monoclinic ZrO2, space group P21/c, doped with thulium (18.8% of cation sites) and containing 4.69% compensating oxygen vacancies (zero external stress, random alloy modelled by one Zr26Tm6O61 SQS) was studied in r2SCAN+rVV10 (remark: the monoclinic phase is strongly distorted), where its monoclinic angle equals 97.8 degrees and its volume per cation site equals 35.57 Å³.
Within scalar-relativistic r2SCAN, an isolated pair of neutral Pt atoms (lowest electronic state found, classical scattering by the repulsive part of the potential, Pt striking Pt at rest, by laboratory energy) (remark: not checked against measurements) is found to have a nuclear stopping cross section (at 200 eV) of 555 eV Å², a nuclear stopping cross section (at 600 eV) of 1130 eV Å², a nuclear stopping cross section (at 2000 eV) of 2280 eV Å² and a nuclear stopping cross section (at 6000 eV) of 4010 eV Å².
Within transition-state theory on rev-vdW-DF2//r2SCAN+rVV10, the etch step (*N)3SiF + HF(g) + H2O(g) → (*N)2SiF2 + *NH + H2O(g) (HF breaking the Si-N back bond, with H2O as the proton's relay) on amorphous Si3N4 substrate covered with NH2 at 4.3 per nm² and NH at 4.3 per nm² (at the Si atom initially bonded to one F (1.61 Å) and three N (1.74, 1.74, 1.75 Å), 1.74 Å bond cleaved, 1.16 nm² surface cell) (remark: r2SCAN+rVV10 missed its lab check on barriers; a lower path may exist; its edge-sharing tetrahedra may be unusually reactive; one patch of a glass that a learned potential made; one site of one small amorphous model; the surface is metastable, as it has a lower form) is found to have a log10 of the rate constant of crossing the barrier in s⁻¹ (from the adsorbed state, 25 °C) of -19.2, a log10 of the rate constant of crossing the barrier in s⁻¹ (from the adsorbed state, 250 °C) of -5.5 and a log10 of the rate constant of crossing the barrier in s⁻¹ (from the adsorbed state, 600 °C) of 1.8.
Mo substituting for one Ru atom at a depth of 4.3 Å in Al-terminated RuAl(100) was studied in BEEF-vdW on rescaled rev-vdW-DF2 geometries (remark: the same calculation in rev-vdW-DF2 missed its lab check on pure metals), where its substitution energy (Mo taken from solid Mo, Ru returned to solid Ru) equals 1.11 eV.
Within r²SCAN, an O atom (bonded to 3 In at 2.03 to 2.18 Å) in InGaZnO4 in a low-density amorphous state at 5.53 g/cm³ (defect-free, melt-quenched sample 5) (remark: such values missed their lab check; a learned potential made the glass) is found to have a quadrupole coupling C_Q of ¹⁷O of 4.06 MHz and a field-gradient asymmetry η of 0.72.
Within RPBE//rev-vdW-DF2, N2 on Si-terminated TiSi(210) (b < c < a setting) (remark: the same calculation in rev-vdW-DF2 missed its lab check) is found to have an adsorption energy (negative if bound) of -0.29 eV and a formation energy (against NH3(g) and H2(g)) of 1.32 eV.
A Si atom (in C3H9Si; bonded to 3 C, and to N of the surface) of reacted SiMe3Cl (split into C3H9Si (on N and Ti) and Cl (on Ti)) on bare TiN(100) (coverage 0.86 per nm²) was studied in r2SCAN+rVV10 (remark: other products may be lower), where its shortest bond length Si-C equals 1.87 Å, its longest bond length Si-C equals 1.89 Å, its bond length Si-N (to the surface) equals 1.76 Å and its height above the adsorbate-free surface's top heavy atom equals 2.0 Å.
An O atom (bonded to 1 In and 3 Ga at 1.87 to 2.34 Å) in amorphous multicomponent oxide with In, Ga and Zn cations in a mole ratio of 1:4:1 (defect-free, melt-quenched sample 1) was studied in r²SCAN (remark: such values missed their lab check; a learned potential made the glass), where its quadrupole coupling C_Q of ¹⁷O equals 3.58 MHz and its field-gradient asymmetry η equals 0.84.
A surface Al atom (bonded to 6 O; 0.7 Å below the adsorbate-free surface's top heavy atom) beside the adsorbed product of the step SiMe3Cl → SiMe3* + Cl* on bare (0001) surface of α-Al2O3 (surface coverage 0.73 nm⁻²) was studied in HSE06 ΔSCF on r2SCAN+rVV10 geometries (remark: its lab check passed, but had no case like this; its calibration, in a metal, may not carry over; the product may have lower forms), where its core-level Al 2p3/2 binding energy (from the vacuum level of the adsorbate-free surface, calibrated to one measured line) equals 78.62 eV.
Within r2SCAN+rVV10 with PBEsol's Born charges and ε∞, Ca-doped SrTiO3 perovskite (4 Ca replacing Sr per 8 f.u.) (one quasi-random cell, (110) film at 0% biaxial strain, space group Pm, pseudocubic axes a ≤ b, single domain at 0 K and fixed strain) (remark: this method missed its lab check; the perovskite cell's tilts and polarity may come from its cation order; a very soft mode makes the permittivity uncertain normal to the film; for one orientation of the dopants; the cell is polar, so this may be a frozen ferroelectric's response; omits the quantum motion that keeps real SrTiO3 non-polar) is found to have a mean static permittivity of 167, a static permittivity normal to the film of 148, a static permittivity along a of 253, a static permittivity along b of 42.1 and a static permittivity along c of 206.
An O atom (bonded to 4 Zn; 3.93 Å from the defect) at interstitial H (charge +1; as a hydroxyl; nearest metals Zn at 2.5 Å, Zn at 2.5 Å, Zn at 2.6 Å, Zn at 2.7 Å and Zn at 2.8 Å) in amorphous InZnO_x (In/Zn = 1/5) was studied in r²SCAN (remark: such values missed their lab check; a learned potential made the glass; includes a lasting rearrangement of the glass), where its quadrupole coupling C_Q of ¹⁷O equals 2.48 MHz and its field-gradient asymmetry η equals 0.47.
An H atom (neighbours Ga at 1.56 Å (which has 3 O), Ga at 1.87 Å (4 O); nearest O at 2.43 and 2.45 Å) at an O vacancy holding two H (charge 0; as two H on metals; the missing O was bonded to 3 Ga; nearest metals Ga at 1.6 Å, Ga at 2.2 Å, Ga at 3.1 Å, Zn at 3.2 Å and Ga at 3.3 Å) in amorphous GaZnO_x (Ga/Zn = 2/1) was studied in HSE06 on r2SCAN geometries (remark: such values missed their lab check, which had only other elements; a learned potential made the glass), where its quadrupole coupling C_Q of ²H equals 0.094 MHz and its field-gradient asymmetry η equals 0.16.
Within PBEsol on rescaled r2SCAN geometries (VASP), B_C at the (111) intrinsic stacking fault in C in #227 (q = -1, with respect to the same defect in the bulk) (remark: not checked against measurements) is found to have a site energy (0.3 Å from the fault's middle, in hexagonal stacking) of -0.104 eV and a site energy (1.8 Å from the fault's middle, in hexagonal stacking) of -0.074 eV.
Within r²SCAN, a Zn atom (bonded to 4 O; to 5 O without the defect; 2.40 Å from the defect) at an O vacancy holding one H (charge +1; as H on metal; the missing O was bonded to 1 In, 1 Ga and 1 Zn; nearest metals Ga at 1.6 Å, In at 2.1 Å, Zn at 2.4 Å, Zn at 3.2 Å and Zn at 3.3 Å) in amorphous In-Ga-Zn oxide (In:Ga:Zn = 1:1:2) (remark: such values missed their lab check; a learned potential made the glass) is found to have a quadrupole coupling C_Q of ⁶⁷Zn of 31.5 MHz and a field-gradient asymmetry η of 0.61.
the gas-phase ion-pair formation e⁻ + SeO2(OH)2 → SeO2(OH)⁺ + OH⁻ + e⁻ was studied in PBE0-D3(BJ)//ωB97X-D3(BJ) (remark: not checked against measurements), where its thermochemical threshold energy at 0 K equals 11.54 eV.
Within r²SCAN, Si solute at the Σ3 (112)[1-10] STGB in fcc Rh (one segregated atom for every 0.71 nm² of boundary) (remark: this method missed its lab check) is found to have a segregation energy from a substitutional site in bulk Rh (negative if bound) (most stable site) of -0.41 eV.
SiH2F2* on Mo(111) was studied in detailed balance with unit sticking on optB88-vdW//rev-vdW-DF2 (remark: the same calculation in rev-vdW-DF2 missed its lab check on binding energies; some starts fell apart, so it may be short-lived), where its log10 of the desorption rate constant in s⁻¹ (200 °C) equals 1.5, its log10 of the desorption rate constant in s⁻¹ (300 °C) equals 4.0 and its log10 of the desorption rate constant in s⁻¹ (400 °C) equals 5.8.
Substitutional manganese (Mn_Si) in diamond cubic Si (total magnetic moment 3 μB for q = 0 and 4 μB for q = -1) was studied in DD-r2SCAN (remark: may be a broken-symmetry spin state; such values missed their lab check), where its vertical emission energy if radiative (electron capture at charge 0) equals 0.41 eV, its vertical photoionization energy (electron release from charge -1) equals 0.61 eV, its vertical emission energy if radiative (hole capture at charge -1) equals 0.54 eV and its vertical photoionization energy (hole release from charge 0) equals 0.74 eV.
Within r2SCAN+rVV10, H2O adsorbed on a full inhibitor layer of pivalic acid (bound by tBuCOOH + OH* → C5H9O2* + H2O; 2.8 per nm²) on a-SiO2 (4.1 OH/nm²) (supercell area of 1.45 nm²) (remark: this method missed its lab check on layers' densities and losses; one patch of a glass that a learned potential made; the slab has a lower form) is found to have a molecular adsorption energy (negative if bound) of -0.50 eV.
Within PBE0-D3(BJ)/SMD//B3LYP-D4, CH3COOH(aq) + SiF(NH2)2(NHSiH3)(aq) → SiF(NH2)2(OC(O)(CH3))(aq) + SiH3(NH2)(aq) (1 M in pure H2O, no dissociation, no explicit solvent waters) (remark: checked against only a few measurements) is found to have a Gibbs energy of reaction at 25 °C of -13.2 kJ/mol.
Within r2SCAN+rVV10, Ga adatom on free-standing graphene with a divacancy (saddle-point geometry for through-sheet diffusion) is found to have a distance from the sheet's mid-plane of 1.85 Å, a Bader charge of Ga of 0.62 e, a Hirshfeld moment of Ga of 0.12 μB, a net spin moment of 1 μB, a shortest Ga-C distance of 2.20 Å and a deformation energy of the sheet of 0.66 eV.
The oxygen self-interstitial (O_i) in cubic Y2O3 (charge 0, atom: O with 1 O at 1.48 Å and 3 Y at 2.21 to 2.43 Å, part of the defect) was studied in PBEsol ΔSCF on r2SCAN geometries (remark: such values missed their lab check), where its core-level O 1s binding-energy shift (relative to the perfect crystal) equals 2.60 eV.
Within r2SCAN-D4//ωB97X-D3(BJ), the reactant complex of the gas-phase reaction MoO2Br2 + SiH3NHSiH3 → MoO2(N(SiH3)2)Br + HBr (singlet; second reactant: a molecular model of an imide bridge; surface modeled: silicon nitride) (remark: not checked against measurements) is found to have an enthalpy at 298 K relative to the separated reactants of -29.1 kJ/mol.
Within r2SCAN+rVV10, the etch step (*NH)(*O)SiF2 + HF(g) → (*O)SiF3···*NH2 (HF adding across the Si-N back bond; once the site has reacted with 1 HF) on amorphous Si2N2O surface with 1.7 NH2/nm², 3.4 OH/nm² and 3.4 NH/nm² (Si–F = 1.58/1.60 Å, Si–O = 1.62 Å and Si–N = 1.68 Å at the reacting Si before the step, 1.18 nm² supercell) (remark: its edge-sharing tetrahedra may be unusually reactive; one patch of a glass that a learned potential made; one site of one small amorphous model; the surface is metastable, as it has a lower form) is found to have a zero-point correction to the reaction energy (from the separated reactants to the product) of 0.17 eV.